DFT results

compound & symmetry & method & result \\
\hline
LiBiB2O5 & C2/c & r²SCAN shifted to the HSE06 gap with spin–orbit coupling & energy at which direct absorption first reaches 1 per micrometre 4.66 eV; calculated blueshift of the absorption onset from the bandgap 0.28 eV; energy at which direct absorption first reaches 10 per micrometre 4.88 eV; direct absorption coefficient at 589 nm 0.00 per μm; η_max of an ideal 0.5 μm thick solar cell (direct transitions only) 0.0 % \\
Li3Sb & Fm-3m & r²SCAN shifted to the HSE06 gap & n_∞ 3.01; high-frequency dielectric constant 9.04; n(589 nm) 3.48; energy at which direct absorption first reaches 1 per micrometre 3.09 eV; calculated blueshift of the absorption onset from the bandgap 1.89 eV; energy at which direct absorption first reaches 10 per micrometre 3.23 eV \\
NiPd2Zn5 & I4/mmm & r2SCAN meta-GGA & Ni 3d partial density of states at the Fermi level per eV per Ni atom 0.63; Pd 4d partial density of states at the Fermi level per eV per Pd atom 0.24; Zn 3d partial density of states at the Fermi level per eV per Zn atom 0.008 \\
Br3FK2Mg & Immm & r²SCAN+rVV10 & VB1–VB2 splitting 0.05 eV \\
Ag2CdSSnTe3 & Cm & r²SCAN+rVV10 & elastic stiffness C44 17.0 GPa; elastic stiffness C55 19.1 GPa; elastic stiffness C66 7.1 GPa; elastic stiffness C15 -0.8 GPa; elastic stiffness C25 0.6 GPa; elastic stiffness C35 -0.1 GPa \\
CaPt2Al5 & Immm & r2SCAN meta-GGA & nearest-neighbour Pt–Al distance 2.40 Å; nearest-neighbour Ca–Pt distance 3.22 Å \\
B2NbZr & Amm2 & r2SCAN meta-GGA & elastic stiffness C44 182 GPa; elastic stiffness C55 185 GPa; elastic stiffness C66 220 GPa \\
PuB2C & R-3m & r2SCAN meta-GGA & ε′(633 nm) 5.5; absorptive part ε_2 of the complex permittivity for 633 nm light 14 \\
Mg12Sr2Zn7 & P-6 & r2SCAN meta-GGA & formation energy -0.11 eV per atom \\
F11Hf2Sr & Ibam & HSE06 hybrid DFT & largest absolute integrated magnetization in any F atomic sphere 0.17 Bohr magnetons \\
AuBaGa2Ir & P4/mmm & r2SCAN meta-GGA & bulk resistivity times mean free path along the axis where the product is largest 52.9 ×10⁻¹⁶ Ω m² \\
BaCa4Zn & P4/mmm & r2SCAN meta-GGA & width of the energy range where the principal components of Re ε differ in sign 0.00 eV; interband ε_2 averaged over 800–2500 nm 29 \\
AlCo2Hf2Pt2Zn & P-4m2 & r2SCAN meta-GGA & elastic stiffness C11 295 GPa; elastic stiffness C12 93.0 GPa; elastic stiffness C13 150 GPa; elastic stiffness C33 236 GPa; elastic stiffness C44 97.0 GPa; elastic stiffness C66 41.9 GPa \\
CePu2PN5 & I4/mcm & r2SCAN meta-GGA & average Bader charge of Ce 1.98 e; average Bader charge of Pu 1.95 e; average Bader charge of P 3.49 e; average Bader charge of N -1.87 e \\
CrSnO(BO3) & Pnma & HSE06 hybrid DFT & calculated E_gap 3.32 eV \\
AlLa5Pd2 & I4/mcm & r2SCAN meta-GGA & G-modulus 13.6 GPa; Young's modulus (Y) 37.1 GPa; Poisson ratio (ν) 0.37; density ρ 6.68 g cm⁻³; hydrostatic bulk modulus 46.5 GPa; elastic anisotropy (universal index) 0.14 \\